First-principles data

NiFeZr2Hf2As2 (space group Pm, No. 6)
functional: HSE06
remark: doubtful: it includes the strain energy of another functional's geometry
energy of mixing from Zr4FeNiAs2 and Hf4FeNiAs2 in the Pm structure: 0.708 meV/atom